Simulation summary

At the GGA-PBEsol level, a CoFeLi2O4(010) slab (C2/m) (film thickness 5.6 Å) shows an E_vac − E_VBM of 4.7 eV. According to HSE06, the (0001) surface of hexagonal Na3Bi (P63/mmc) (19.3 Å film) has an E_vac − E_VBM of 3.1 eV.